InGa3PAs3 in #156 was studied in MS-B86bl (remark: doubtful: it includes the strain energy of another functional's geometry), where its formation energy equals -0.28 eV per atom.
Cs3K3Br2ClI3 in Cm was studied in r2SCAN+D4 (remark: doubtful: it includes the strain energy of another functional's geometry), where its formation energy equals -2.02 eV per atom.
Within DFT-LDA, Pb4CaTe5 in I4/mmm (remark: doubtful: it includes the strain energy of another functional's geometry) is found to have a formation energy of -0.61 eV per atom.
Pt3In4 in R-3m was studied in DFT (PBEsol), where its formation energy equals -0.43 eV per atom.
IrNi2MgB in #123 was studied in OFR2, where its formation energy equals -0.31 eV per atom.
Within r2SCAN+SOC, Ru2AuGa4 in I4/mmm is found to have a formation energy of -0.18 eV per atom.
Within r2SCAN+rVV10+SOC, Mg2LuZn4 in #139 is found to have a formation energy of -0.19 eV per atom.
Within PET-MAD-S 1.6 (machine-learned potential), CsHSe in #40 is found to have a formation energy of -0.83 eV per atom. In experiments on CsHSe (Pm-3m), the formation enthalpy is -36.7 kcal/mol (298 K).
Within MS0, Mg3Cd3Pt4Au2 in #139 is found to have a formation energy of -0.55 eV per atom.
Within r2SCAN meta-GGA, Co3CuAl4 in #123 is found to have a formation energy of -0.47 eV per atom.
Be2Hg2Se3Te in #160 was studied in N12, where its formation energy equals -0.21 eV per atom.
MgBi2O6 in #162 was studied in HSE06 hybrid DFT, where its formation energy equals -1.09 eV per atom.
Within DFT (PBEsol), K2PbSe2 in #164 is found to have a formation energy of -0.78 eV per atom.
Within MACE-MPA-0 (machine-learned potential), LaIr2Al3 in #191 is found to have a formation energy of -0.79 eV per atom.
Within MACE-MPA-0 (machine-learned potential), Rh4Sn3Pb5 in #215 is found to have a formation energy of -0.17 eV per atom.
Within optB88-vdW, ScGaAl2N4 in #25 is found to have a formation energy of -1.57 eV per atom.